Calculated properties

| Formula | Symmetry | Theory | Result |
|---|---|---|---|
| Ga4ScY | Immm | r2SCAN | average Bader volume of Y 16.4 Å³; average Bader volume of Sc 13.1 Å³; average Bader volume of Ga 22.2 Å³ |
| Al2Au2Ba | I4/mmm | r2SCAN | average Bader volume of Ba 26.4 Å³; average Bader volume of Au 35.4 Å³; average Bader volume of Al 10.0 Å³ |
| anatase-type ZrO2 | - | r2SCAN | average Bader volume of Zr 10.4 Å³; average Bader volume of O 16.3 Å³ |
| VPdS2 | R3m | r2SCAN | average Bader volume of Pd 17.7 Å³; average Bader volume of V 9.2 Å³; average Bader volume of S 17.9 Å³ |
| AlPd6Mg | P4/mmm | r2SCAN | average Bader volume of Mg 5.3 Å³; average Bader volume of Pd 17.7 Å³; average Bader volume of Al 7.2 Å³ |
| NaK2OCl | Amm2 | r2SCAN+rVV10 | average Bader volume of K 21.7 Å³; average Bader volume of Na 11.4 Å³; average Bader volume of O 21.9 Å³; average Bader volume of Cl 41.1 Å³ |
| HgTl4OSe | P21/m | r2SCAN+rVV10 | average Bader volume of Hg 32.9 Å³; average Bader volume of Tl 28.8 Å³; average Bader volume of O 14.6 Å³; average Bader volume of Se 31.1 Å³ |
| Ta2AgLaO7 | I-4m2 | r2SCAN | average Bader volume of Ag 24.4 Å³; average Bader volume of La 17.2 Å³; average Bader volume of Ta 9.4 Å³; average Bader volume of O 14.4 Å³ |
| Fe4HfSc | F-43m | r2SCAN | average Bader volume of Sc 10.6 Å³; average Bader volume of Hf 15.3 Å³; average Bader volume of Fe 15.2 Å³ |
| Cs2Gd2SeS3 | P3m1 | r2SCAN+rVV10 | average Bader volume of Cs 35.8 Å³; average Bader volume of Gd 17.2 Å³; average Bader volume of Se 36.0 Å³; average Bader volume of S 32.7 Å³ |
| Fe5Mg | F-43m | r2SCAN | average Bader volume of Mg 5.4 Å³; average Bader volume of Fe 14.8 Å³ |
| FrReO4 | I41/a | r2SCAN | average Bader volume of Fr 41.1 Å³; average Bader volume of Re 12.0 Å³; average Bader volume of O 19.9 Å³ |
| YEuF5 | C2/c | r2SCAN | average Bader volume of Eu 17.9 Å³; average Bader volume of Y 11.5 Å³; average Bader volume of F 13.2 Å³ |
| Na2RbGe2Br7 | Imm2 | r2SCAN+rVV10 | average Bader volume of Rb 32.2 Å³; average Bader volume of Na 9.1 Å³; average Bader volume of Ge 18.1 Å³; average Bader volume of Br 39.1 Å³ |
| Ga2PdNiCa | I-4m2 | r2SCAN | average Bader volume of Ca 13.7 Å³; average Bader volume of Ni 16.1 Å³; average Bader volume of Pd 21.1 Å³; average Bader volume of Ga 18.5 Å³ |
| SnTlSrNa | F-43m | r2SCAN | average Bader volume of Na 10.3 Å³; average Bader volume of Sr 21.0 Å³; average Bader volume of Tl 39.6 Å³; average Bader volume of Sn 50.2 Å³ |
| Zr5Te6 | P-3m1 | r2SCAN+rVV10 | average Bader volume of Zr 16.5 Å³; average Bader volume of Te 33.6 Å³ |
| Pd9Hf2Y | P4/mmm | r2SCAN | average Bader volume of Y 13.1 Å³; average Bader volume of Hf 12.5 Å³; average Bader volume of Pd 17.4 Å³ |
| Cu2Ba3O4Cl2 | Pmma | r2SCAN+U | average Bader volume of Ba 23.9 Å³; average Bader volume of Cu 10.3 Å³; average Bader volume of O 13.3 Å³; average Bader volume of Cl 31.7 Å³ |
| La3Zn2Ge2 | Immm | r2SCAN | average Bader volume of La 25.6 Å³; average Bader volume of Zn 20.5 Å³; average Bader volume of Ge 30.4 Å³ |
| CdTlNaF6 | P42nm | r2SCAN | average Bader volume of Na 8.1 Å³; average Bader volume of Tl 15.3 Å³; average Bader volume of Cd 14.7 Å³; average Bader volume of F 16.4 Å³ |
| C2H5LiO2 | Pbca | r2SCAN+rVV10 | average Bader volume of Li 3.1 Å³; average Bader volume of H 5.9 Å³; average Bader volume of C 7.3 Å³; average Bader volume of O 15.4 Å³ |
| RhAc2Si3 | Fmmm | r2SCAN | average Bader volume of Ac 25.2 Å³; average Bader volume of Rh 24.6 Å³; average Bader volume of Si 22.0 Å³ |
| RuTi6Sb2 | P-62m | r2SCAN | average Bader volume of Ti 12.6 Å³; average Bader volume of Ru 26.7 Å³; average Bader volume of Sb 29.3 Å³ |